monoclinic Cs2Er2PuS6 (space group C2/m, #12) by r2SCAN+rVV10 (remark: 4f levels left out) → energy above the convex hull 5 meV/atom, theoretical density 5.15 g/cm³, total magnetic moment without the 4f contribution 0.00 μB per formula unit
GeO2N (space group P2/m) by r2SCAN+rVV10 shifted to the HSE06 gap → refractive index in the long-wavelength limit 1.69, high-frequency dielectric constant ε∞ 2.85, n(589 nm) 1.71, optical birefringence (λ → ∞) 0.093, birefringence value (Δn) at λ = 589 nm 0.097, Abbe no. 52